[GAM] NaIrS2 (P-3m1, no. 164): C13 = 31.73 GPa, C33 = 91.42 GPa, C44 = 22.91 GPa, Poisson's ratio νH in the Hill approximation = 0.266, speed of sound (longitudinal, polycrystalline) = 4.354 km s⁻¹, aggregate shear-wave velocity VS = 2.459 km s⁻¹
[DFT (r2SCAN)] Fe3CoPt2 (P4/mmm, no. 123): C13 = 170.1 GPa, C33 = 290.9 GPa, C44 = 117.4 GPa, largest local spin magnetic moment μ_spin = 3.351 μ_B, Poisson's ratio νH in the Hill approximation = 0.304, speed of sound (longitudinal, polycrystalline) = 5.093 km s⁻¹
[rVV10] Sn2SiS3Se3 (P3m1, no. 156): C13 = 15.19 GPa, C33 = 34.49 GPa, C44 = 8.06 GPa, Poisson's ratio νH in the Hill approximation = 0.288
[DFT-PBEsol] CsLuTe2 (R-3m): C13 = 19.76 GPa, C33 = 60.29 GPa, C44 = 21.25 GPa, Poisson's ratio νH in the Hill approximation = 0.250, speed of sound (longitudinal, polycrystalline) = 2.933 km s⁻¹, aggregate shear-wave velocity VS = 1.693 km s⁻¹
[DFT (r2SCAN)] Ca4GeS5 (I4, no. 79): C13 = 19.93 GPa, C33 = 128.3 GPa, C44 = 26.59 GPa, Poisson's ratio νH in the Hill approximation = 0.234, speed of sound (longitudinal, polycrystalline) = 6.105 km s⁻¹, aggregate shear-wave velocity VS = 3.598 km s⁻¹
[PBEsol+U+D3(BJ)] Zn2BiSbO6 (R-3): C13 = 101.8 GPa, C33 = 173.4 GPa, C44 = 56.18 GPa, Poisson's ratio νH in the Hill approximation = 0.331, speed of sound (longitudinal, polycrystalline) = 5.537 km s⁻¹, aggregate shear-wave velocity VS = 2.784 km s⁻¹
[hybrid DFT (HSE06)] NbRuSi (P-6m2): C13 = 110.8 GPa, C33 = 433.0 GPa, C44 = 79.22 GPa, Poisson's ratio νH in the Hill approximation = 0.322, speed of sound (longitudinal, polycrystalline) = 6.737 km s⁻¹, aggregate shear-wave velocity VS = 3.454 km s⁻¹
[hybrid DFT (HSE06)] Hf2WAu (P4/mmm): C13 = 122.2 GPa, C33 = 192.5 GPa, C44 = 63.11 GPa, Poisson's ratio νH in the Hill approximation = 0.347, speed of sound (longitudinal, polycrystalline) = 3.783 km s⁻¹, aggregate shear-wave velocity VS = 1.832 km s⁻¹
[vdW-DF-cx] Sr2TeI2 (P-3m1, no. 164): C13 = 11.44 GPa, C33 = 20.95 GPa, C44 = 8.87 GPa, Poisson's ratio νH in the Hill approximation = 0.271
[DFT-PBEsol] LuMgTi4Co6 (I4/mmm): C13 = 120.5 GPa, C33 = 211.6 GPa, C44 = 60.43 GPa, largest local spin magnetic moment μ_spin = 0.111 μ_B, Poisson's ratio νH in the Hill approximation = 0.336, speed of sound (longitudinal, polycrystalline) = 5.397 km s⁻¹
[DFT-PBEsol] Ba2CuAg (R3m, no. 160): C13 = 8.79 GPa, C33 = 21.82 GPa, C44 = 5.08 GPa, intraband plasma frequency ωp (isotropic average) = 2.880 eV, unscreened plasma energy in the basal plane = 3.029 eV, Drude plasma energy ħω_p along the c axis = 2.557 eV
[HSEsol] TiZnAl (P-6m2, no. 187): C13 = 59.91 GPa, C33 = 237.0 GPa, C44 = 105.0 GPa, Poisson's ratio νH in the Hill approximation = 0.197, speed of sound (longitudinal, polycrystalline) = 6.980 km s⁻¹, aggregate shear-wave velocity VS = 4.288 km s⁻¹